Crystal  Space group  Case  Functional  Volume [Å^3/atom]
In2PSb  R-3m  +3% biaxial strain in the (0001) plane  PBEsol  24.3